formula & symmetry & system & functional & result \\
\hline
ordered Cd0.75Zn0.25Te & Cm & -3% biaxial strain in the (001) plane & DFT (r2SCAN) & orientationally averaged effective hole mass (harmonic average) 0.269 mₑ; average in-plane stress (tensile positive) -1.903 GPa \\
Mg6CdFeO8 & P4/mmm & +1% biaxial strain in the (001) plane, other dimensions held & DFT-PBE & magnetic moment 0.25 Bohr magnetons per atom \\